Calculated properties

We ran r2SCAN-L on Sn4Ge4BSi15 (space group Cm, #8) and found that its calculated ε(lowest unoccupied) − ε(highest occupied) is 0.000 eV.

When Ti4Nb4Rh (space group I4/mmm, #139) is calculated with DFT-PBEsol, the N(E) within ~0.4 eV of EF is 1.331 states/eV per atom.

When the point defect Si_{Al} in HfRhPtAl (space group I-4m2, #119) (1/8 substitution) is calculated with r2SCAN+D3(BJ)-ATM+SOC, the N(E) within ~0.4 eV of EF is 0.422 states/eV per atom.

When the point defect V_{Hf}⁰ (site 1 of 2) in Hf4InTe8 (space group R-3m, #166) (26-atom supercell) is calculated with optB88-vdW, the N(E) within ~0.4 eV of EF is 0.317 states/eV per atom.